First-principles data

HfZr2N3 (C2/m) by SevenNet-0 (machine-learned potential) => shear modulus (Hill average) 98.66 GPa, Young's modulus (Hill average) 263.7 GPa, Poisson's ratio (Hill average) 0.336, longitudinal speed of sound in a polycrystal 6.588 km/s, transverse speed of sound in a polycrystal 3.272 km/s, elastic Debye temperature 476.2 K
trigonal ZrTaWC₃ (P-3m1), -2.4% uniaxial strain parallel to [1-100] by PET-MAD-S 1.6 (machine-learned potential) => energy relative to the unstrained cell 7.153 meV/atom, uniaxial stress, positive in tension -8.312 GPa
Cd2FeClBr5 (P3m1) by HSE => largest spin moment on one atom 3.692 μB
tetragonal Sr₂BiNbO₆ (P4/mmm) by MACE-MPA-0 (machine-learned potential) (remark: without LO-TO splitting) => highest zone-center phonon 746 cm-1
monoclinic Hg₃S₂Te (C2), P1 atomic arrangement with 13% mixed pairs by r²SCAN+D3(BJ) (remark: doubtful: it includes the strain energy of another functional's geometry) => formation energy -0.21 eV/atom
monoclinic Eu₂Cu₉Mn₃As₇ (Pm) by PBE+U => largest spin moment on one atom 6.710 μB
CsO (Immm), +2% uniaxial strain along [001] by GGA-PBEsol => static dielectric constant 7.8
NaLiAl2O4 (C2/m) by GGA-PBEsol (remark: doubtful) => hole mass (harmonic mean over directions) 2.347 m_e
hexagonal La₂SSe₂ (P-6m2) by MACE-MPA-0 (machine-learned potential) => bulk modulus 49 GPa
monoclinic W₃MoS₄Se₄ (Pm) by GFN1-xTB (tight binding) => volume 18.0 Å³/atom
Fe2As (P4/nmm) by WC => magnetic moment 1.06 μB/atom
tetragonal BaPbTiSnO₆ (P4/nmm) by SevenNet-l3i5+D3(BJ) (machine-learned potential) => highest zone-centre vibration of the computed cell 765.4 cm⁻¹, energy relative to the F-43m order -0.627 meV/atom